4H-SiC crystal grown in hydrogen (10^−1 bar, 1300 °C, anion share 1) with Al incorporated at 10^18.25 cm⁻³ and then heat-treated at 1200 °C by VASP (PBEsol with hybrid band edges) (remark: hydrogen from H2 or its compound with the anion, whichever gives it the lower chemical potential) => log10 of the holes per cm³ 16.06, log10 of the compensating charge per cm³ 13.88, supersaturation -0.299 eV